Cs5InPb8 in R-3m by r²SCAN => In-site V_zz -10.8 ×10²¹ V/m², indium electric field gradient (EFG) asymmetry parameter 0.00, In quadrupolar coupling constant C_Q (absolute value) 202 MHz, highest-frequency In NQR line 33.6 MHz